First-principles data

| Formula | Method | Remark | E_seg relative to the most stable bulk Mo site (negative = bound) [eV] |
|---|---|---|---|
| H diffusion along the Σ3 (110) twist grain boundary in bcc Mo | DFT (PBEsol) | the same calculation in r2SCAN missed its lab check | -0.58 |